First-principles data

Zn3HgSSeTe2 (space group Fmm2) by PET-OMat-S (machine-learned potential) => Voigt–Reuss–Hill shear modulus 21.91 GPa, Hill-averaged Young's modulus 56.80 GPa, Γ-point frequency of the computational cell's topmost phonon branch 272.4 cm^-1, enthalpy of mixing ΔH_mix from the P-4m2 end members Zn4SSeTe2 and Hg4SSeTe2 7.044 meV per atom, Poisson's ratio (Voigt–Reuss–Hill average) 0.296, aggregate compressional wave velocity V_P 3.606 km/s
Cu2Ga6AsP3Te4 (space group Fmm2, #42) by PET-MAD-S 1.6+D3(BJ) (machine-learned potential) => Voigt–Reuss–Hill shear modulus 35.52 GPa, Hill-averaged Young's modulus 89.92 GPa, Γ-point frequency of the computational cell's topmost phonon branch 347.4 cm^-1, enthalpy of mixing ΔH_mix from the P-4m2 end members CuGa3As2Te2 and CuGa3P2Te2 1.530 meV per atom, Poisson's ratio (Voigt–Reuss–Hill average) 0.266, aggregate compressional wave velocity V_P 4.543 km/s
In4SeS (space group C2/m) by PET-OMAD-S (machine-learned potential) => Voigt–Reuss–Hill shear modulus 18.07 GPa, Hill-averaged Young's modulus 47.02 GPa, Γ-point frequency of the computational cell's topmost phonon branch 149.1 cm^-1, Poisson's ratio (Voigt–Reuss–Hill average) 0.301, aggregate compressional wave velocity V_P 3.159 km/s, shear sound speed (polycrystalline) 1.687 km/s
ordered Zr0.5Ti0.5AsTe (space group Imm2, #44) by SevenNet-l3i5 (machine-learned potential) => Voigt–Reuss–Hill shear modulus 33.96 GPa, Hill-averaged Young's modulus 88.07 GPa, Poisson's ratio (Voigt–Reuss–Hill average) 0.297, aggregate compressional wave velocity V_P 4.142 km/s, shear sound speed (polycrystalline) 2.227 km/s, θ_D^el 264.2 K
intermetallic MgRuNiGa (space group F-43m, #216) by MACE-MPA-0 (machine-learned potential) => Voigt–Reuss–Hill shear modulus 59.74 GPa, Hill-averaged Young's modulus 156.2 GPa, C11 189.6 GPa, C12 107.8 GPa, C44 77.01 GPa, Poisson's ratio (Voigt–Reuss–Hill average) 0.307
intermetallic RuRh2Co (space group P4/mmm, #123) by MACE-MPA-0 (machine-learned potential) => Voigt–Reuss–Hill shear modulus 146.8 GPa, Hill-averaged Young's modulus 373.9 GPa, C11 505.4 GPa, C12 115.8 GPa, C13 208.4 GPa, C33 402.7 GPa
Mg2Pd4Pt2B (space group I4/mmm) by PET-OMat-S (machine-learned potential) => Voigt–Reuss–Hill shear modulus 57.35 GPa, Hill-averaged Young's modulus 152.8 GPa, Γ-point frequency of the computational cell's topmost phonon branch 652.3 cm^-1, enthalpy of mixing ΔH_mix from the Fm-3m end members Mg2Pt6B and Mg2Pd6B -17.01 meV per atom, Poisson's ratio (Voigt–Reuss–Hill average) 0.332, aggregate compressional wave velocity V_P 4.589 km/s
intermetallic MnRh5In4 (space group P4/mmm, #123) by MACE-MPA-0 (machine-learned potential) => Voigt–Reuss–Hill shear modulus 54.68 GPa, Hill-averaged Young's modulus 146.3 GPa, C11 189.6 GPa, C12 126.5 GPa, C13 131.5 GPa, C33 192.2 GPa